We ran r2SCAN+rVV10 on monolayer In2Se3 with the α-In2Se3-type structure (at -2% biaxial strain, uniform polarization reversal at fixed lattice, starting with the fourfold metal below and sixfold above, s is the path length over all atoms) (remark: not checked against measurements) and found that its height of the middle anion above the metals' mean at s = 5.48 Å is -0.40 Å.